{"compound": "monoclinic ZrO2", "space_group": "P21/c", "system": "substitutional Y on the Zr site neighboring substitutional Ti on the Zr site, charge 0, spin 1/2, about C1 symmetry, nucleus: Zr with 7 O at 2.01 to 2.35 Å, 2.19 Å from the atom with the most spin", "method": "r2SCAN on HSE06 geometries", "remark": "a lower, rearranged state exists", "⁹¹Zr nuclear quadrupole coupling constant (NQCC) [MHz]": -36.7, "net spin within the atom's Voronoi cell [electrons]": -0.014}